[HSE06 on r2SCAN geometries] a-In–Ga–Zn–O with cation ratio In:Ga:Zn = 3:1:2, In atom (neighbours O at 2.13, 2.20, 2.23 and 2.27 Å; H at 1.79 Å; nearest metal Ga at 2.97 Å; 1.79 Å from the defect) at an O vacancy with one H 2.7 Å away (charge 0; as H on metal; the missing O was bonded to 1 In, 1 Ga and 2 Zn; the metals nearest to the vacant site are Ga at 1.7 Å, In at 2.0 Å, Zn at 2.8 Å, Zn at 3.0 Å and Zn at 3.0 Å) (remark: a learned potential made the glass; it may ionize in a larger cell; this form is never the stable one in HSE06): l = 0 component of the spin population in the atom's PAW augmentation sphere = 0.020 electrons, p component of the local spin magnetization in the PAW sphere = 0.057 electrons, d spin density integrated over the atom's PAW sphere = 0.015 electrons
[r2SCAN+rVV10] GeSe2 (amorphous), one CO2 molecule, at the saddle point of the hop through one cell's limiting aperture, centered 2.62 Å from the closest atom of the undeformed glass, nearest contact O–Se 2.85 Å (remark: a learned potential made the glass; the top is approximate, as no saddle converged): maximum guest harmonic frequency in the frozen-host approximation = 2390 cm-1, rigid-host harmonic frequency ω of guest mode 2 (in descending order of frequency) = 1350 cm-1, 3rd highest harmonic frequency of the guest (host atoms fixed) = 620 cm-1, ω_harm of the guest (4th highest mode, fixed host) = 590 cm-1, ω_harm of the guest (5th highest mode, fixed host) = 200 cm-1, ω_harm of the guest (6th highest mode, fixed host) = 110 cm-1
[DFT (PBEsol)] cluster of 5 Bi atoms on adsorbate-free Ge(100) in the p(2×2) buckled-dimer reconstruction, unreacted on the surface (remark: the same calculation in r2SCAN+rVV10 missed its lab check): E(heaped or upright) − E(flat-lying) = 0.33 eV
[ωB97M-V//ωB97X-D3(BJ)] product complex for the gas-phase ligand-exchange reaction WO2Cl2 + SiH(CH3)3 → WH(O)2Cl + SiCl(CH3)3, multiplicity = 1 (remark: not checked against measurements): 298 K enthalpy referenced to the isolated reactants = -20.4 kJ mol⁻¹
[optB88-vdW//rev-vdW-DF2] the reaction SiH(CH3)3* → Si(CH3)3* + H* on Ir(111) precovered with 1.9 hfac per nm², 1.61 nm² cell, hfac: hexafluoroacetylacetonate (remark: the same calculation in rev-vdW-DF2 missed its lab check on clean surfaces' barriers; any barrier to entering the layer is left out): transition-state energy relative to the gas-phase reactant = -0.66 eV
[BEEF-vdW on rev-vdW-DF2 geometries] bare Al(111), ordered monolayer of the alkyne C20H38 (R-C≡CH → RCC* + ½ H2, R = octadecyl), 3.63 molecules per nm², 1 per cell (remark: this kind of calculation missed its lab check; such changes were mostly too negative; a thicker slab binds a little more weakly): work function change upon coating = -1.15 eV
[HISS] rutile TiO2 [P42/mnm], Tc_Ti center, spin magnetic moments of 3 and 4 μB in charge states -2 and -3, respectively (remark: a lower electronic state was found; depends on the cell's size; the host also self-traps holes; such values missed their lab check): classical (Franck-Condon) emission energy for radiative hole capture at charge -3 = 2.21 eV
[r2SCAN meta-GGA] diamond cubic Si [Fd-3m], gold at a substitutional site next to interstitial vanadium, lowest-energy structure taken separately for each charge (remark: the spin is unsure): (1+/0) CTL above the VBM = 0.08 eV, pressure coefficient of ε(+1/0) − E_V = -5 meV/GPa, rate of change with pressure of E_C − E_T for the (+1/0) level = -13 meV/GPa
[PBE0-D3(BJ)//ωB97X-D3(BJ)] loss of Cl⁻ from ScCl2(NiPr2) on gas-phase electron attachment to leave neutral ScCl(NiPr2) (remark: not checked against measurements): 0 K thermochemical limit for the reaction = 1.80 eV
[r2SCAN meta-GGA] wurtzite AlN [P63mc], Ge on Al's site next to S on N's site, charge -2: Bader effective charge of an individual N atom at a distance of 3.2 Å from the defect center = -2.42 e, Bader effective charge of an individual Al atom at a distance of 3.3 Å from the defect center = 2.40 e, average Bader charge of 2 Al atoms 3.4 Å from the defect center = 2.41 e, average Bader charge of 2 Al atoms 3.5 Å from the defect center = 2.41 e, Bader effective charge of an individual Al atom at a distance of 3.6 Å from the defect center = 2.41 e, Bader effective charge of an individual N atom at a distance of 3.7 Å from the defect center = -2.42 e
[DD-r2SCAN] α-quartz GeO2 [P3121], Al_Ge–Al_Ge, lowest-energy structure taken separately for each charge (remark: the pair may not be bound; not checked against measurements): lowest principal value of the elastic dipole tensor for q = -2, E_F = E_VBM (positive = expansive) = -0.5 eV, intermediate principal value of the elastic dipole tensor (positive = expansive) for charge state -2, Fermi level at the VBM = 0.7 eV, largest elastic dipole eigenvalue at charge -2, Fermi energy at the valence-band maximum (positive if the lattice expands) = 1.3 eV
[PW6B95-D3(BJ)//ωB97X-D3(BJ)] gas-phase protolysis Pt(MeCp)(CH3)3 + CH3CH2OH → Pt(CH3CH2O)(CH3)3 + MeCpH, MeCpH: 1-methylcyclopentadiene (remark: the same calculation in ωB97M-V missed its lab check on activation energies; the saddle lies below the separated products): Δ‡H at 298 K (singlet PES, referenced to separated reactants) = 88.4 kJ mol⁻¹
[PBE0-D3(BJ) on r2SCAN+rVV10 geometries] GeSe (amorphous), reaction Ge-Se + H2 → Ge-H + H-Se of one molecule with one Ge-Se bond, site-averaged over 3 representative bonds (remark: the same calculation in r2SCAN+rVV10 missed its lab check on reaction energies; a learned potential made the glass; many such bonds gave no path; at some sites the attacked bond doesn't fully break; at some sites it includes a lasting rearrangement of the glass): E(product) − E(empty glass) − E(free molecule) = 1.15 eV
[r2SCAN meta-GGA] regular Si atom (as a self-trapping site) near the interface of SiO2 on Si(001), interface 2, depth 2.3 Å into a-SiO2, 4 oxygen neighbors (remark: one site in one model; shallow levels aren't counted): charge state stable for all Fermi levels in the Si band gap = 0.00 e
[PBEsol on HSE06 geometries] corundum (Al2O3), C_Al–La_Al, charge 0, spin 1/2, about C1 symmetry, nucleus: Al with 6 O at 1.76 to 2.05 Å, 2.44 Å from the atom with the most spin (remark: the isotropic part lacks core polarization): isotropic component of the aluminum-27 hyperfine interaction = 17.4 MHz, axial part b of the aluminum-27 hyperfine interaction (A∥ = A_iso + 2b) = 1.19 MHz
[PBEsol on rescaled r2SCAN geometries] CoSi [P213], free-standing (100) slab, 1.75 nm thick,, 32-atomic-layer slab, both sides Co/Si-terminated and cleaved 0.87 Å above the next Co/Si plane, top side covered by an ordered F overlayer (5.2 atoms nm⁻²), at 300 K, current parallel to the more conductive in-plane <100> axis (remark: not checked against measurements; functionals differ widely on its moments): ballistic conductance per unit width = 4.85 G₀/nm, Sharvin conductance per unit area = 0.214 ×10¹⁵ S/m², ballistic conductance per unit area relative to bulk = 2.83, conductivity normalised by its bulk value at the same constant τ = 2.01, fraction of the adsorbate-free film's ballistic conductance along the same lattice direction = 0.851